DFT results

Compound	Space group	Method	Bulk modulus B0 [GPa]
SnSi	F-43m	PET-OMat-S (machine-learned potential)	52